DFT results

With PBEsol+D3, we obtain for the (100) surface of InGaAlSb3 (Imm2) (8.9 Å film) an electron affinity χ of 3.84 eV. Measurements on TiO2 (rutile, P42/mnm) find an electron affinity of 4 eV (single crystal, vacuum-reduced n-type, derived using Au work function 4.9 eV, Au Schottky barrier height). Calculations on the (100) surface of rutile (TiO2) (t_film = 11.5 Å) with revPBE yield an electron affinity χ of 5.45 eV. With PBE+D3(BJ), we obtain for a 2D slab of 2H-PbI2 (2 monolayers) an electron affinity χ of 3.81 eV. In the lab, Sb2Se3 (Pnma) shows an electron affinity of 4.15 eV. Calculations on a 2D slab of antimonselite (Sb2Se3) (1L nanosheet) with rev-vdW-DF2 yield an electron affinity χ of 4.60 eV. With DFT (LDA), we obtain for a 2D slab of rhombohedral CaAsTe3 (R-3, #148) (1L nanosheet) an electron affinity χ of 5.08 eV. Measurements on Si3N4 (amorphous) find an electron affinity of 2 eV. With DFT-PBEsol, we obtain for the (0001) surface of beta-Si3N4 (P63/m) (7.3 Å film) an electron affinity χ of 3.93 eV. Calculations on a sheet of CuInTe2 (P-4m2) (3 layers) with DFT-HSE06 yield an electron affinity χ of 3.76 eV. With HSE06@PBE, we obtain for the (001) orthorhombic Mg2ZnO3 surface (Immm, #71) (t_film = 18.1 Å) an electron affinity χ of 2.69 eV. With DFT-PBE, we obtain for the (11-20) surface of HfSiC2 (R3m) (5.0 Å film) an electron affinity χ of 3.62 eV. With DFT-PBEsol, we obtain for the (11-20) trigonal MgCdSSe surface (P3m1, #156) (t_film = 8.3 Å) an electron affinity χ of 3.97 eV. With DFT-HSE06, we obtain for the (11-20) trigonal SiGe surface (P-3m1, #164) (7.9 Å film with H-terminated surfaces) an electron affinity χ of 3.06 eV. Calculations on the (11-20) surface of K4ZnP2 (R-3m) (5.6 Å film) with DFT-r2SCAN yield an electron affinity χ of 1.18 eV.